First-principles data

(101) face of alpha-cristobalite SiO₂ carrying 4.9 hydroxyls per square nanometre as single silanols, surface O atom (bonded to Si, and to Hf of the adsorbate; 0.1 Å above the adsorbate-free surface's top heavy atom) beside the adsorbed product of the step O-H* + HfCp2Me2 → O-Hf(C5H5)2Me* + CH4, areal coverage of 0.61 per square nanometer
functional: r2SCAN ΔSCF on r2SCAN+rVV10 geometries
remark: its lab check passed, but had no case like this; the product may have lower forms
O 1s binding energy (referenced to the vacuum level of the adsorbate-free surface, calibrated to one measured line): 536.53 eV
O 1s relative binding energy (substrate line set to zero): -1.44 eV
initial-state contribution to the O 1s core-level shift relative to the substrate peak: -0.69 eV
O 1s final-state shift vs. the substrate line: -0.75 eV

2×1-reconstructed Si(100) with both atoms of each dimer terminated by one Cl apiece, reaction aniline → NHPh* + H* (by N-H scission, opening one of the surface's Si-Si bonds), lateral cell area: 1.18 nm²
functional: rev-vdW-DF2//r2SCAN+rVV10
remark: r2SCAN+rVV10 missed its lab check on barriers
activation barrier from the adsorbed state: 1.49 eV
ΔE_TS (vs. separated reactants): 1.14 eV

amorphous-phase InGaZnO₄, Ga atom (bonded to 4 O; 3.92 Å from the defect) at an O vacancy holding two H (charge 0; as two H on metals; the missing O was bonded to 3 In and 1 Zn; nearest metals In at 2.1 Å, In at 2.3 Å, Zn at 2.3 Å, In at 2.4 Å and Zn at 2.9 Å)
functional: HSE06 on r2SCAN geometries
remark: such values missed their lab check; a learned potential made the glass; includes a lasting rearrangement of the glass
⁷¹Ga NMR quadrupolar coupling parameter C_Q: -7.9 MHz

bare Ru(0001) surface, reaction Hf(NMe2)4 → C8H23HfN4* + H* (by C-H scission; Hf(NMe2)4 = tetrakis(dimethylamido)hafnium) at a full inhibitor layer of hexanethiol (bound by HexSH → C6H13S* + ½ H2; 5.7 per nm²), less one molecule per cell,, 1.57 nm² surface unit cell, gas-phase pressure of 10 Pa
functional: transition-state theory on rev-vdW-DF2//r2SCAN+rVV10
remark: not checked against measurements; from a constrained structure, not a true saddle; with estimated vibrations
Arrhenius activation energy at 250 °C, relative to the adsorbed state: 4.18 eV
common logarithm of the forward reaction rate coefficient (per second, from the adsorbed state) at 250 °C: -31.6
log10 γ (γ = reaction probability per collision) at 250 °C: -45.5